Computed values

Compound  Space group  System  Functional  Remark  Result
yttrium silver oxide (Y3AgO)  P4/mbm, No. 127  -  WC  -  density of states N(E) averaged over approximately E_F ± 0.2 eV 0.758 states/eV per atom
intermetallic MnCoZn2  P4/mmm, No. 123  -  r²SCAN  -  net spin moment 1.27 μ_B/atom
Sn3Ag3Y3SrBa2  Imm2, No. 44  -  r²SCAN  -  calculated density 6.135 g/cm³; average distance from each atom to its closest neighbor 3.298 Å; a-axis length 5.498 Å; unit-cell edge length b 16.56 Å; c-axis lattice parameter 7.779 Å; mean bond length between the Sn site and its 14 nearest neighbours 3.597 Å
Ta4VFe5  P4/mmm  -  r²SCAN  doubtful  atomic volume 14.1 A^3/atom
Sn3Zr2S2Se8  P3m1, No. 156  -  HSE06+D3  -  atomic volume 25.8 A^3/atom
intermetallic Rb2K2MgBi2  R-3m, No. 166  -  MACE-MPA-0 (machine-learned potential)  -  isotropic shear modulus μ (Hill approximation) 3.88 GPa; Hill Young's modulus E_H 10.42 GPa; elastic stiffness constant C11 17.32 GPa; elastic stiffness constant C12 8.53 GPa; elastic stiffness constant C13 6.98 GPa; elastic stiffness constant C33 19.96 GPa
C21H12OSe2  P2/c  -  rVV10  -  electron band mass 2.75 m_e
SrZn2O3  Immm  -  DFT-LDA  -  atomic volume 11.8 A^3/atom
AlIn5P4As2  P3m1, No. 156  +2% biaxial strain parallel to (11-20)  GFN1-xTB (tight binding)  -  atomic volume 26.5 A^3/atom
intermetallic Y2Ru3Cu  R-3m, No. 166  +1.2% biaxial strain parallel to (0001)  r²SCAN  -  lattice strain Δd/d_0 of the (0001) planes -1.072 %
intermetallic AgCu8  R-3, No. 148  -  OFR2  doubtful: it includes the strain energy of another functional's geometry  ΔH_f 0.05 eV per atom
ordered Hf0.5Zr0.5Sb0.5P0.5  P-6m2, No. 187  -  HSE  -  B_0 128 GPa
ordered Hf0.5Zr0.5SeTe  P-3m1, No. 164  same cell size and shape as HfTiSe2Te2  r²SCAN+D3(BJ)  doubtful  density of states N(E) averaged over approximately E_F ± 0.2 eV 0.233 states/eV per atom
barium palladium antimonide (BaPdSb2)  Cmcm, No. 63  -  TM  doubtful: it includes the strain energy of another functional's geometry  ΔH_f -0.85 eV per atom
n = 2 Ruddlesden–Popper Ti2Sr3O7  -  +0.75% biaxial strain parallel to (100)  r²SCAN  -  strain energy 1.257 meV atom⁻¹; mean in-plane stress σ_∥ (positive = tensile) 2.329 GPa
zirconium cobalt germanide (ZrCo2Ge3)  I4/mmm, No. 139  (001)-plane biaxial strain: -3%, cell clamped out of plane  PET-OMat-S (machine-learned potential)  -  strain energy 26.61 meV atom⁻¹; mean in-plane stress σ_∥ (positive = tensile) -9.856 GPa
PbBa2O2S2  P2_1/m, No. 11  -  MACE-MPA-0 (machine-learned potential)  -  lowest zone-centre optic mode frequency (negative when imaginary) 37.10 cm^-1
Nb2MnS4Se2  P3m1, No. 156  spins antiparallel between neighbouring (0001) planes  HSE  -  net spin moment 0.00 μ_B/atom
Al2CoPt2FeMn2  P-4m2, No. 115  -  PET-OMat-S (machine-learned potential)  -  B_0 186 GPa
C8H16N2O8S2  P-1  -1% uniaxial strain along [001]  HISS  doubtful  electron band mass 3.64 m_e
PtTaS2Te2  P2/m, No. 10  -  r²SCAN+D3(BJ)  -  mean bond length between the Ta site and its 4 nearest neighbours 2.470 Å
C15H10O2  P-1  -  BEEF-vdW  -  computed minimum vertical band gap 1.915 eV
yttrium manganese platinum silicide (Y2MnPt3Si4)  P-4m2, No. 115  -  GGA-PBEsol  -  ΔH_f -1.03 eV per atom
intermetallic Sc3HfCo4  Pmmm, No. 47  +1.5% biaxial strain parallel to (001)  BEEF-vdW  -  net spin moment 0.18 μ_B/atom